Relaxed structures from a DFT study of Co on Ti's site in TiO2 (I41/amd)

They can include metastable forms and reference structures, such as a clean host or a free molecule. Learned potentials proposed many of the starting structures, and made any amorphous part.

A periodic cell (CoO108Ti53, charge -2, net moment 3 μB), relaxed in HSE06:
162
Lattice="-3.7775 7.5551 9.5809 -7.5551 3.7775 -9.5809 -13.2214 -1.8888 4.7904" pbc="T T T"
O -15.131 2.832 -6.404
O -11.374 2.835 -6.371
O -7.547 2.852 -6.256
Ti -13.206 2.83 -5.989
Ti -9.392 2.829 -6.012
Ti -5.704 2.833 -6.006
O -13.242 4.724 -5.567
O -9.462 4.725 -5.569
O -16.988 2.84 -4.013
O -13.222 2.833 -4.001
O -9.454 2.834 -3.988
O -5.643 2.834 -3.985
O -9.429 6.609 -4.015
Ti -17.001 4.721 -3.598
Ti -13.221 4.713 -3.594
Ti -9.447 4.699 -3.602
O -15.112 4.73 -3.176
O -11.334 4.731 -3.187
O -7.548 4.72 -3.179
O -16.956 0.947 -1.583
O -13.202 0.936 -1.611
O -9.433 0.935 -1.616
O -5.659 0.939 -1.612
O -1.889 0.961 -1.621
O -20.774 4.708 -1.618
O -16.996 4.721 -1.618
O -13.224 4.707 -1.623
O -9.436 4.703 -1.624
O -5.662 4.723 -1.615
O -13.225 8.486 -1.624
O -9.439 8.475 -1.623
Ti -15.126 0.944 -1.196
Ti -11.335 0.95 -1.198
Ti -7.556 0.939 -1.205
Ti -3.772 0.936 -1.196
Ti -18.893 4.72 -1.201
Ti -15.111 4.724 -1.2
Ti -11.33 4.743 -1.202
Ti -7.556 4.723 -1.207
Ti -11.332 8.554 -1.174
O -11.312 10.393 -0.932
O -18.859 2.839 -0.773
O -15.091 2.837 -0.776
O -11.323 2.816 -0.788
O -7.546 2.829 -0.782
O -3.772 2.836 -0.78
O -18.884 6.609 -0.781
O -15.103 6.608 -0.782
O -11.327 6.571 -0.816
O -7.556 6.603 -0.783
O -11.358 8.42 0.728
O -15.118 0.947 0.788
O -11.326 0.939 0.777
O -7.559 0.943 0.777
O -3.785 0.95 0.78
O -18.894 4.725 0.778
O -15.122 4.724 0.776
O -11.331 4.701 0.762
O -7.551 4.718 0.773
O -15.135 8.489 0.775
Ti -18.879 2.82 1.192
Ti -15.101 2.835 1.196
Ti -11.329 2.847 1.18
Ti -7.552 2.828 1.192
Ti -3.772 2.829 1.197
Ti -22.677 6.597 1.198
Ti -18.893 6.604 1.198
Ti -15.109 6.613 1.2
Ti -11.334 6.644 1.169
Ti -7.552 6.609 1.196
Ti -15.076 10.385 1.226
Co -11.323 10.399 1.196
O -16.996 2.843 1.618
O -13.22 2.837 1.603
O -9.439 2.83 1.61
O -5.668 2.834 1.616
O -20.774 6.616 1.615
O -17.004 6.605 1.621
O -13.231 6.591 1.617
O -9.434 6.602 1.614
O -13.301 10.358 1.664
O -11.33 -0.919 3.166
O -7.557 2.837 3.169
O -3.782 2.828 3.176
O -15.111 2.853 3.17
O -11.325 2.856 3.165
O -18.891 6.606 3.175
O -15.116 6.621 3.175
O -11.329 6.628 3.169
O -7.549 6.612 3.173
Ti -13.216 -0.979 3.608
Ti -9.443 -0.95 3.591
Ti -16.997 2.836 3.591
Ti -13.217 2.823 3.59
Ti -9.449 2.836 3.589
Ti -5.669 2.832 3.593
Ti -1.883 2.83 3.593
Ti -20.782 6.617 3.594
Ti -17.001 6.616 3.594
Ti -13.215 6.611 3.59
Ti -9.452 6.616 3.587
Ti -5.668 6.611 3.598
O -13.215 0.99 3.975
O -9.448 0.951 4.01
O -17 4.724 4.014
O -13.218 4.745 4.006
O -9.438 4.727 4.008
O -5.667 4.72 4.008
O -20.793 8.496 4.012
O -17.019 8.493 4.018
O -13.231 8.5 4.017
O -9.421 8.496 4.019
O -13.244 -0.858 5.52
O -17.002 2.836 5.568
O -9.442 2.839 5.563
O -5.676 2.832 5.567
O -13.221 2.86 5.554
O -20.752 6.599 5.564
O -16.994 6.606 5.573
O -13.213 6.617 5.57
O -9.448 6.609 5.568
O -5.664 6.606 5.571
Ti -13.222 0.92 5.963
Ti -16.993 4.72 5.992
Ti -13.218 4.718 5.978
Ti -9.435 4.728 5.986
Ti -5.649 4.715 5.992
Ti -20.802 8.497 6.009
Ti -17.008 8.497 6.001
Ti -13.225 8.503 5.985
Ti -9.429 8.509 5.989
O -15.118 0.97 6.409
O -11.326 0.961 6.407
O -18.882 4.716 6.41
O -15.108 4.727 6.407
O -11.33 4.726 6.408
O -7.558 4.727 6.406
O -3.778 4.702 6.379
O -18.864 8.496 6.42
O -15.102 8.495 6.405
O -11.324 8.505 6.407
O -7.552 8.486 6.41
O -22.58 8.473 6.455
O -16.995 4.715 7.966
O -13.218 4.716 7.966
O -9.442 4.72 7.964
Ti -15.106 4.725 8.391
Ti -11.335 4.724 8.382
Ti -7.553 4.728 8.385
O -15.106 2.829 8.798
O -18.871 6.604 8.806
O -15.099 6.601 8.799
O -11.326 6.607 8.799
O -7.541 6.609 8.804
O -15.115 4.716 10.359
O -11.335 4.719 10.357
Ti -18.866 6.614 10.783
Ti -15.11 6.617 10.778
Ti -11.323 6.607 10.788
O -16.999 6.625 11.171
O -13.225 6.601 11.193
O -9.468 6.607 11.21
